Simulation summary

Formula, Space group, Case, Method, Remark, Result
Nb4AlC2P, P-6m2, "neutral C-on-P antisite, 32-atom cell, from the pure elements", DFT-HSE06, doubtful: it includes the strain energy of another functional's geometry, formation energy 2.36 eV
VSiSb, "P4/nmm, No. 129", "Zr_V center, 1-in-8 replacement", DFT-r2SCAN, -, density of states within about 0.4 eV of the Fermi level 0.304 states/eV per atom
ScSbSe3, "P21/m, No. 11", "nanosheet, layer count 2", r²SCAN+D3(BJ), -, calculated band gap 0.88 eV
(110) Sc5Pt4Ga surface, "P4/mmm, No. 123", 7.0 Å slab, DFT-HSE06, -, calculated band gap 0.00 eV
stannite Cu2ZnSiTe4, I-42m, "V substituting for Zn, 1 in 5", DFT-PBEsol, -, substitution energy 1.49 eV
Ag2GaSnSe4, "I-4, No. 82", "Li_Ag center (site 1 of 2), 1-in-10 replacement", optB86b-vdW, -, density of states within about 0.4 eV of the Fermi level 0.282 states/eV per atom
CaGe2, "P-3m1, No. 164", "V_Ge (q = 0) center (site 3 of 4), 36 atoms per supercell", DFT-r2SCAN, -, mean outward shift of the defect site's first shell of neighbours -0.137 Å; largest shift of a host atom 0.142 Å
L21 TiCo2Al, -, "Ta_Co center, 6.25% Ta doping", MVS, -, density of states within about 0.4 eV of the Fermi level 0.435 states/eV per atom; spin polarisation near the Fermi level 35.89 %; net spin moment of the cell 9.971 μB; largest spin moment on one atom 1.045 μB